{"compound": "amorphous SiO2 with 4.1 OH per nm²", "system": "reaction OH* + HCOOH → O2CH* + H2O, 1.45 nm² cell", "method": "r²SCAN+rVV10", "remark": "one patch of a glass that a learned potential made; other bonds change too; the slab has a lower form", "newly formed Si-O bond length in the product [Å]": 1.68}